Ru(0001) with O adatoms occupying one in four hcp hollows in a (2×2) array, reaction MoO2Cl2 → MoO2Cl* + Cl* (dissociative adsorption), surface cell area 1.01 nm² by rev-vdW-DF2//r²SCAN+rVV10 (remark: r2SCAN+rVV10 missed its lab check on barriers; a barrierless path may exist; the path was followed in a higher electronic state) => energy barrier measured from the adsorbed state 0.27 eV, transition state energy with respect to the isolated reactants -1.70 eV, reverse barrier 0.30 eV
slab of Si(111) whose top-layer atoms are each capped with one H, etch step (*Si)Si(OH)3 → *Si(OH) + Si(OH)2(g) (Si(OH)2 leaving), 1.15 nm² supercell by r²SCAN+rVV10 (remark: the saddle covers only part of the step) => zero-point correction to the activation barrier -0.05 eV
zb-AlN:In with In on 16.7% of cation sites, no applied stress, one SQS realization with cell contents Al₄₀In₈N₄₈ by HSE06 on r²SCAN+rVV10 geometries (remark: not checked against measurements) => energy relative to the wurtzite phase 56.1 meV per formula unit
HexSH adsorbed on amorphous SiO2 with 4.1 Si-CH3 per nm², molecular adsorption, coverage 0.69 nm⁻² by r²SCAN+rVV10 (remark: not checked against measurements; one small patch, and a learned potential made the glass) => binding energy to the surface (negative if bound) -0.63 eV
bare Mo(110), ordered monolayer of the phosphonic acid C8H19O3P (R-PO(OH)2 → RPO3H* + ½ H2, R = octyl), 4.09 molecules per nm², 2 per cell by rev-vdW-DF2 (remark: this kind of calculation missed its lab check; such changes were mostly too negative) => work function shift ΔΦ on coating -2.41 eV
reaction Si(SiH₃)₂(OH)-SiH₃ + HF₂⁻ (Si-Si cleavage, aqueous, Si cluster model), 4 additional explicit water molecules, 1 M etchant, associative mechanism by LC-ωPBE-D3(BJ)/SMD//B3LYP-D4 (remark: this method missed its lab check) => Gibbs energy of activation at 25 °C taken as the largest increase from the reactants or any preceding minimum 91.4 kJ mol⁻¹, log10 of the reaction rate per bond in 1/s from the Eyring equation at 25 °C with 1 M etchant -3.2
low-density amorphous InGaZnO₄ (5.24 g/cm³), O atom (bonded to 3 In; 3.52 Å from the defect) at an O vacancy holding one H (charge -1; as H on metal; the missing O was bonded to 2 In and 1 Zn; nearest metals In at 1.6 Å, In at 1.8 Å, Zn at 2.2 Å, Zn at 2.6 Å and In at 3.4 Å) by LAK on r²SCAN geometries (remark: such values missed their lab check; a learned potential made the glass; metals trap two of the electrons, and in HSE06 such forms are almost never as stable as charge +1; the sign means little, as η is near 1) => ¹⁷O QCC (C_Q) 1.73 MHz
amorphous phase of In-Ga-Zn-O with 1:3:6 cation stoichiometry, Zn atom (bonded to 4 O; 3.33 Å from the defect) at interstitial H (charge -1; as H on metal; nearest metals Zn at 1.7 Å, In at 1.8 Å, In at 2.7 Å, Zn at 3.3 Å and In at 3.4 Å) by r2SCAN meta-GGA (remark: not checked against measurements; a learned potential made the glass; usually not the lowest form at this charge; without the cell's charged background, about 0.2 eV higher per unit of positive charge; with the core hole its sign may differ) => Zn 1s binding energy shift in the initial-state approximation, relative to the Zn mean in the pristine film -0.28 eV, ΔE_B(Zn 1s, initial state) with respect to the same site in the defect-free cell 0.03 eV
the reaction Mo(C6H6)* → Mo* + C6H6* on Mo/N-terminated β-Mo2N(001) by harmonic transition-state theory on RPBE//rev-vdW-DF2 (remark: DFT didn't follow the whole path) => log10(k_1/s⁻¹), forward step, T = 200 °C 0.1, log10(k_1/s⁻¹), forward step, T = 300 °C 2.1, log10(k_1/s⁻¹), forward step, T = 400 °C 3.5, log10 of the site-normalized backward rate constant in s⁻¹ at unit coverages, 300 °C 5.9
TiN (100), bare, reaction IMe → C5H7N2* + H* (by C-H scission, with the H going to the surface's N; IMe = 1,3-dimethylimidazol-2-ylidene), 1.16 nm² surface unit cell by r²SCAN+rVV10 (remark: this method missed its lab check on barriers) => reaction barrier from the adsorbed state 1.00 eV, TS energy relative to separated reactants -0.58 eV
amorphous oxide of In and Ga in the atomic ratio 3:1, O atom (bonded to 2 In and 1 Ga; 2.29 Å from the defect) at interstitial H (charge +1; as a hydroxyl; nearest metals In at 2.7 Å, In at 2.8 Å, In at 2.8 Å, Ga at 3.0 Å and In at 3.2 Å) by LAK on r²SCAN geometries (remark: such values missed their lab check; a learned potential made the glass; includes a lasting rearrangement of the glass; the sign means little, as η is near 1) => ¹⁷O QCC (C_Q) 3.86 MHz
amorphous In-Ga-Zn oxide (In:Ga:Zn = 5:1:3), O atom (bonded to 1 In, 1 Ga and 2 Zn; 2.89 Å from the defect) at an O vacancy (charge 0; the missing O was bonded to 2 In and 2 Zn; nearest metals Zn at 1.7 Å, Zn at 1.8 Å, In at 2.4 Å, In at 2.7 Å and Zn at 2.7 Å) by HSE06 on r²SCAN geometries (remark: such values missed their lab check; a learned potential made the glass) => ¹⁷O QCC (C_Q) 2.71 MHz
tetragonal (P42/nmc) HfO2 with Al on 12.5% of the cation sites and compensating vacancies on 3.12% of the O sites, with the dopants clustered on neighbouring sites, stress-free, Hf28Al4O62 cell by GGA-PBEsol (remark: not checked against measurements; the tetragonal cell is distorted, and is tetragonal only on average) => one third of the trace of the optical dielectric tensor 4.84
Si₀.₅Ge₀.₅(100)-2×1 with one H saturating the dangling bond of each dimer atom, etch step (*Ge)(*GeH)(*Si)Si(OH) + H2O(g) + H2O(g) → (*Ge)(*GeH)Si(OH)2 + *SiH + H2O(g) (H2O breaking the Si-Si back bond, with a second H2O as the proton's relay), 1.22 nm² surface cell, reaction at Si breaking its 2.36 Å bond, initial-state bond distances 1.66 Å (O), 2.36 Å (Si), 2.41 Å (Ge) and 2.47 Å (Ge) by r²SCAN+rVV10 (remark: this method missed its lab check on barriers; one random arrangement of the alloy) => activation energy E_a with respect to the adsorbed reactant state 1.54 eV, barrier height relative to the separated reactants 0.54 eV, backward barrier from the surface-bound products 1.49 eV
amorphous In-Ga-Zn oxide (In:Ga:Zn = 3:1:2), H atom (neighbours Zn at 1.82 Å (which has 4 O), In at 1.90 Å (5 O); nearest O at 2.40 and 2.43 Å) at interstitial H (charge -1; as H on metal; nearest metals Zn at 1.8 Å, In at 1.9 Å, In at 2.8 Å, Zn at 3.1 Å and Ga at 3.3 Å) by HSE06 on r²SCAN geometries (remark: such values missed their lab check, which had only other elements; a learned potential made the glass; usually not the lowest form at this charge) => nuclear quadrupole coupling constant C_Q of ²H -0.028 MHz, η (EFG) 0.77
NH₂/NH-terminated β-Si₃N₄(0001) (6.0 NH₂/nm², 6.0 NH/nm²), etch step (*N)2(*NH)GeF + HCl(g) → (*N)2GeClF···*NH2 (HCl adding across the Ge-N back bond (to *NH); Ge in place of the reacting Si atom), 1.50 nm² supercell by RPBE//r²SCAN+rVV10 (remark: not checked against measurements) => reaction energy from separated reactants to product 0.53 eV